{"formula": "PtNi5", "sg": "Pmmm", "case": "(110) facet, 6.3-Å-thick slab", "xc": "EAM (force field)", "specific surface energy [J/m^2]": 2.06}
{"formula": "Mo3TlTe3", "sg": "P63/m", "case": "(0001) facet, 9.1-Å-thick slab", "xc": "DFT (PBE)", "remark": "doubtful: it includes the strain energy of another functional's geometry", "specific surface energy [J/m^2]": 0.73}
{"formula": "rh-In2O3", "case": "(0001) facet, 7.3-Å-thick slab", "xc": "MACE-MPA-0 (machine-learned potential)", "specific surface energy [J/m^2]": 1.07}
{"formula": "stishovite (SiO2)", "case": "(100) facet, 12.6-Å-thick slab", "xc": "DFT (PBEsol)", "specific surface energy [J/m^2]": 1.29, "expt.": "SiO2 (amorphous, fused silica): mean surface energy = 0.3 J/m² (approximate, solid-vapour)"}
{"formula": "AlAs", "case": "(110) facet, 8.1-Å-thick slab", "xc": "r2SCAN meta-GGA", "remark": "doubtful: it includes the strain energy of another functional's geometry", "specific surface energy [J/m^2]": 0.85}
{"formula": "Zr3Si", "sg": "P42/n", "case": "(100) surface, 10.9 Å film", "xc": "r²SCAN+D3(BJ)", "specific surface energy [J/m^2]": 2.26}
{"formula": "CuInAl", "sg": "Fmmm", "case": "(110) facet, 8.8-Å-thick slab", "xc": "DFT (PBEsol)", "specific surface energy [J/m^2]": 0.97}
{"formula": "Mg2ZnO3", "sg": "P21/m", "case": "(100) surface, 5.1 Å film", "xc": "PBEsol+D3(BJ)", "remark": "doubtful: it includes the strain energy of another functional's geometry", "specific surface energy [J/m^2]": 3.42}